First-principles data

When GaPt3Ti (space group C2/c) is calculated with r²SCAN, the electron occupation of the 3d subshell per titanium atom is 2.8, the normalized first moment of the occupied Ti 3d projected density of states about E_F is -2.80 eV, the electron occupation of the 5d subshell per platinum atom is 8.9, the normalized first moment of the occupied Pt 5d projected density of states about E_F is -3.84 eV, the electron occupation of the 4s subshell per gallium atom is 1.2 and the normalized first moment of the occupied Ga 4s projected density of states about E_F is -7.76 eV.

When Sc2Ra3O5F2 (space group I4/mmm) is calculated with r²SCAN, the electron occupation of the 3d subshell per scandium atom is 1.3, the occupied Sc 3d band center relative to the valence band maximum is -2.02 eV, the electron occupation of the 2p subshell per oxygen atom is 5.2, the occupied O 2p band center relative to the valence band maximum is -1.44 eV, the electron occupation of the 2p subshell per fluorine atom is 5.8 and the occupied F 2p band center relative to the valence band maximum is -4.14 eV.

We ran r²SCAN on Pd4YCa3 (space group P4/mmm) and found that its electron occupation of the 4d subshell per yttrium atom is 2.0, its normalized first moment of the occupied Y 4d projected density of states about E_F is -2.54 eV, its electron occupation of the 4d subshell per palladium atom is 9.6 and its normalized first moment of the occupied Pd 4d projected density of states about E_F is -2.91 eV.

We ran r²SCAN on GaRuMg2Ba (space group P4/mmm) and found that its electron occupation of the 4p subshell per gallium atom is 2.7 and its normalized first moment of the occupied Ga 4p projected density of states about E_F is -1.78 eV.